Simulation summary

3C-SiC, Cu atom occupying a Si lattice site (Cu_Si), 3C polytype, charge -2, spin 1/2, about C1 symmetry, nucleus: C with 4 Si at 1.87 to 1.91 Å, 4.76 Å from the atom with the most spin, the higher in isotropic coupling's size of 2 such / PBEsol on HSE06 geometries / A_iso(¹³C): 8.66 MHz / dipolar ¹³C hyperfine coupling constant T (A∥ = a_iso + 2T): 2.14 MHz / ∫(ρ↑ − ρ↓) dV over the atom's Voronoi cell: 0.020 electrons
cubic diamond (C), Mo on a lattice site (Mo_C), charge 0, spin 1, about Td symmetry, nucleus: C with 4 C at 1.52 to 1.55 Å, 3.93 Å from the atom with the most spin, mean of 12 alike / HSE06 hybrid DFT / A_iso(¹³C): 1.28 MHz / dipolar ¹³C hyperfine coupling constant T (A∥ = a_iso + 2T): 0.42 MHz / ∫(ρ↑ − ρ↓) dV over the atom's Voronoi cell: 0.003 electrons / p-orbital spin population in the atom's PAW sphere: 0.001 electrons